Calculated properties

According to DFT (PBEsol), niobium monophosphide (NbP) (I4_1md) (-1.6% (100) biaxial strain) has a V/N of 15.3 Å3/atom. According to DFT-LDA, CoZnO2 (P3m1) (-1% (0001) biaxial strain) (remark: not the ground state) has a (0001) out-of-plane strain of 1.051 %. According to HSE06+D3(BJ), hexagonal zinc monoselenide has a calculated VBM–CBM gap of 2.55 eV. Experiment gives it a band gap of 2.8 eV (wurtzite, 0 K, direct). According to DFT (PBEsol), TiW (Pm-3m) (+0.5% (001) biaxial strain) has a ρ of 12.38 g/cm^3, an average nearest-neighbor distance of 2.723 Å, a d_min(W–first shell) of 2.723 Å, a longest W–X distance (X = first-shell neighbor) of 2.723 Å and a (001) out-of-plane strain of -0.633 %. At the DFT (PBE) level, HCdSeCl (P6_3mc) shows a V/N of 24.5 Å3/atom. According to DFT (PBEsol), Sr2BiTaO6 (R-3) (+2% (0001) biaxial strain) has a V/N of 15.1 Å3/atom. According to PET-OMat-S (machine-learned potential), CoPtPd2Si4 (Pm) has a minimum optical phonon frequency ω_min at the Γ point (imaginary modes negative) of 79.40 1/cm. At the DFT (PBE) level, rock-salt scandium monoselenide (uniaxial strain ε = +0.8% along [111]) (remark: without LO-TO splitting) shows a highest-frequency Γ mode without LO–TO splitting of 227 1/cm. According to DFT (PBEsol), lead zirconate titanate 50/50 (Pb2ZrTiO6) (Amm2) has a V/N of 13.5 Å3/atom. At the WC level, IrCo2NiAl4 (Pmm2) shows a net magnetization of 0.09 Bohr magnetons per atom. At the DFT (PBE) level, IrNi5Cu2Al8 (Cmmm) (remark: doubtful: it includes the strain energy of another functional's geometry) shows a formation energy per atom of -0.56 eV per atom. At the DFT (PBEsol) level, Nb2N3 (P-3m1) shows a V/N of 10.3 Å3/atom. At the PET-OMat-S (machine-learned potential) level, NbMo3N4 (P-6m2) (+2% (10-10) biaxial strain) shows a V/N of 10.6 Å3/atom. At the DFT (PBEsol) level, theta-Al2Cu (I4/mcm) ((001) in-plane biaxial strain of +3%, no out-of-plane cell relaxation) shows a ΔE vs. the undeformed cell of 19.22 meV per atom and an average in-plane normal stress (+ tensile, − compressive) of 6.684 GPa. At the PET-MAD-S 1.6 (machine-learned potential) level, Hf2PtNiGe2 (P-4m2) shows a minimum optical phonon frequency ω_min at the Γ point (imaginary modes negative) of 97.78 1/cm. According to rev-vdW-DF2, GaPI (P-3m1) (remark: doubtful) has an electronic density of states near the Fermi level (within about 0.2 eV) of 0.319 states/eV per atom. According to PET-OMat-S (machine-learned potential), Hf2Zr2C3N (R-3m) (+0.8% biaxial strain in the (10-10) plane) has a ΔE vs. the undeformed cell of 2.461 meV per atom and an average in-plane normal stress (+ tensile, − compressive) of 3.878 GPa. According to PBE+D3(BJ), InGa3TeSe3 (P3m1) (uniaxial strain ε = +2% along [11-20]) has a ΔE vs. the undeformed cell of 2.017 meV per atom and a uniaxial stress σ (positive in tension) of 1.246 GPa. At the DFT-LDA level, SnMgO2 (P4mm) (remark: doubtful: it includes the strain energy of another functional's geometry) shows a formation energy per atom of -2.05 eV per atom. At the DFT (PBEsol) level, In2Ga2PAs3 (Pm) shows a V/N of 24.6 Å3/atom. At the DFT (PBE) level, Hf2N2S (P6_3/mmc) shows a harmonic average of the effective mass of holes over crystal directions of 0.438 m₀. At the DFT (PBEsol) level, SnSiO4 (C2) (remark: doubtful) shows a harmonic average of the effective mass of holes over crystal directions of 6.668 m₀. At the HSE03 level, an isolated sheet of Hf3ZrSe8 (+6% uniaxial strain along the shortest lattice vector, other dimensions fixed) shows an EA of 4.87 eV. According to MACE-MPA-0 (machine-learned potential), Sr3Fe2O5 (Immm) (+1% biaxial strain in the (001) plane) has a V/N of 15.4 Å3/atom.